Computed values

compound, space group, method, shear modulus [GPa], E [GPa]
Sr4TiV3O12, "Im-3m, cubic", r²SCAN, 121, 302